Calculated properties

Crystal  Symmetry  Case  Functional  Remark  γ_surf [J/m²]
CaAg₂Sn(001)  Pmmn  10.6 Å film  LDA (VWN)  doubtful: it includes the strain energy of another functional's geometry  0.79